MoAu3Te4 (space group P-43m, No. 215), with the lattice vectors of MoCu3Te4 / PBEsol / magnetization M: 0.12 Bohr magnetons per atom
CaV2S4 (space group Pnma, No. 62) / MS-PBEl / magnetization M: 0.57 Bohr magnetons per atom
Cs2RuCl5Br (space group I4mm, No. 107), ε_[100] = -1.5%, uniaxial / HSE06 / magnetization M: 0.22 Bohr magnetons per atom
Co8RuIr (space group P3m1, No. 156) / PBEsol / magnetization M: 1.20 Bohr magnetons per atom
FeIr2Zn (space group R-3m), spins up-up-down-down / HSE06 / magnetization M: 0.00 Bohr magnetons per atom
Fe6NiIrAl8 (space group I4/mmm, No. 139) / PBEsol (remark: doubtful) / magnetization M: 0.20 Bohr magnetons per atom
Co6N (space group P-31m, No. 162), ferromagnetic / MGGAC / magnetization M: 1.60 Bohr magnetons per atom
Pt3Fe2Co (space group Pmm2, No. 25) / TM / magnetization M: 1.45 Bohr magnetons per atom
triiron silicide (space group Fm-3m, No. 225), ε_[111] = -4.5%, uniaxial / r2SCAN+SOC / magnetization M: 1.46 Bohr magnetons per atom [experiment: unstrained Fe3Si (D0_3, Fm-3m): saturation moment per atom 1.15 μB (polycrystal, 300 K, MPMS magnetometry)]
HfVSn2S8 (space group P3m1, No. 156), ferromagnetic (10-10) planes stacked antiferromagnetically / r2SCAN+D3(BJ) / magnetization M: 0.00 Bohr magnetons per atom
ZnMnSi (space group P4/nmm, No. 129) / LDA (remark: not the ground state) / magnetization M: 0.53 Bohr magnetons per atom
Pt7Ni2 (space group P-31m), spins alternating (0001) planes / r2SCAN / magnetization M: 0.00 Bohr magnetons per atom